DFT results

MACE-MPA-0 (machine-learned potential) predicts that trigonal La3SbBi2 (P-3m1, #164) has a bulk modulus of 48 GPa.

PET-OMat-S+D3(BJ) (machine-learned potential) gives monoclinic Y4ScAlN6 (C2/m, #12) a bulk modulus of 171 GPa.

DFT-PBEsol gives monoclinic Ta4AlGa3B4 (Cm, #8) (remark: doubtful: it relaxed to a cell whose proportions differ from the given one's by over 8%) a bulk modulus of 202 GPa.

DFT (r2SCAN) gives monoclinic SnSi3O8 (C2/m, #12) a bulk modulus of 283 GPa.

DFT-PBEsol gives orthorhombic KCuO (Cmcm, #63) a bulk modulus of 29 GPa.

DFT (r2SCAN) predicts that rhombohedral Y2PdZnO6 (R-3, #148) has a bulk modulus of 123 GPa.

DFT-PBEsol predicts that cubic Sc3ZnO (Pm-3m, #221) has a bulk modulus of 110 GPa.

HSEsol predicts that tetragonal YScGa (P4/nmm, #129) has a bulk modulus of 70 GPa.